First-principles data

One N2 molecule in TiSi2O6 glass (at one cell's bottleneck, in a ring of 2 Ti, 4 Si and 6 O atoms, centred 2.24 Å from the nearest atom of the undisturbed glass, closest contact N to O 2.55 Å, at the transition state) was studied in r²SCAN+rVV10 (remark: a learned potential made the glass; bonds of the glass change), where its molecular Bader charge equals -0.04 e, its molecular bond length d equals 1.114 Å, its maximum atomic displacement of the glass equals 0.73 Å and its energy cost of deforming the glass equals 0.37 eV.
One CO2 molecule in As2Se3 glass (at one cell's bottleneck, centred 1.16 Å from the nearest atom of the undisturbed glass, closest contact O to As 2.84 Å, at the transition state) was studied in r²SCAN+rVV10 (remark: a learned potential made the glass), where its molecular Bader charge equals -0.10 e, its internuclear distance of the longest bond in the molecule equals 1.171 Å, its maximum atomic displacement of the glass equals 2.38 Å and its energy cost of deforming the glass equals 0.93 eV.